Simulation summary

| crystal | space group | method | result |
|---|---|---|---|
| PtNi$_{9}$Ti$_{2}$ | P4/mmm | DFT (r2SCAN) | perceptual lightness L* 83; CIELAB a* (+ red, − green) 0.00; b* -3; CIE 1976 a,b chroma 3 |
| D022 Al$_{3}$Ti | I4/mmm | DFT (r2SCAN) | perceptual lightness L* 79; CIELAB a* (+ red, − green) -5; b* 2; CIE 1976 a,b chroma 6 |
| AgSeO4 | No. 15 | r2SCAN shifted to the HSE06 gap | long-wavelength refractive index 1.95; electronic dielectric constant 3.81; n(589 nm) 2.07; optical birefringence (λ → ∞) 0.252; 589 nm birefringence 0.312; absorption threshold for vertical transitions at α = 1 μm⁻¹ 3.01 eV |
| Al$_{3}$PdRh$_{2}$ | P4/mmm | DFT (r2SCAN) | Fermi-level DOS projected onto Rh 4d orbitals (per eV per Rh atom) 0.36; Fermi-level DOS projected onto Pd 4d orbitals (per eV per Pd atom) 0.25; Fermi-level DOS projected onto Al 3p orbitals (per eV per Al atom) 0.21 |